Simulation summary

Q: What does r2SCAN give for a cubic perovskite SrSnO₃(110) slab?
A: The γ_surf is 1.40 J/m².

Task: estimate the derived from r2SCAN and from the RPA on formation and cohesion (on r2SCAN's orbitals) result for Mg2Ni6B (Fm-3m).
Answer: −ΔHf/V from the RPA 3.31 kJ/cm³

Q: What does PBEsol give for rhombohedral Cr₇Re₆ (R-3m)?
A: The incompressibility is 341 GPa.

Task: estimate the r2SCAN+rVV10 result for tetragonal C₄H₁₂NBr (P4/nmm).
Answer: incompressibility 15 GPa

Q: What does r2SCAN give for CuPt-type PdAg?
A: The magnetic moment is 0.00 μB/atom.

Q: What does r2SCAN give for orthorhombic LiMnH₃ (Pmmn)?
A: The ρ is 3.04 g/cc, the energy above the convex hull of competing phases is -11 meV per atom, the E_coh per atom is 2.59 eV atom⁻¹ and the electronic DOS g(EF) is 0.15 per eV per atom.

Task: estimate the r2SCAN result for ThCr2Si2-type ScCo₂Si₂.
Answer: ΔEf -0.72 eV atom⁻¹

Q: What does r2SCAN give for a cubic Ti₃Pt(111) slab (Pm-3n)?
A: The γ_surf is 2.25 J/m².

Q: What does r2SCAN give for TlInS₂-III (P6₃/mmc)?
A: The incompressibility is 53 GPa.

Q: What does AFQMC on cohesion (with the RPA's size correction) give for tetragonal LiTlO₂ (I4₁/amd)?
A: The cohesive energy from auxiliary-field quantum Monte Carlo is 3.62 eV atom⁻¹ and the correlation fraction of the cohesive energy (E_coh^corr/E_coh) is 54 %.

Task: estimate the HSE06 result for monoclinic BaAuO₂ (C2/m).
Answer: calculated E_gap 2.83 eV

Q: What does r2SCAN give for a tetragonal SrAg₉Al₂(301) slab (I4₁/amd)?
A: The γ_surf is 0.98 J/m².

Task: estimate the r2SCAN+rVV10 result for rhombohedral ordered Ga₀.₅Al₀.₅Sb (R3m).
Answer: G 33 GPa and elastic modulus (E) 84 GPa

Q: What does r2SCAN give for tetragonal ThHg₂Sn (P4/mmm)?
A: The G is 31 GPa and the elastic modulus (E) is 82 GPa.

Task: estimate the r2SCAN+U result for stoiberite (Cu₅V₂O₁₀).
Answer: G 36 GPa and elastic modulus (E) 90 GPa

Task: estimate the r2SCAN result for an A15 V₃Si(211) slab (Pm-3n).
Answer: γ_surf 2.49 J/m²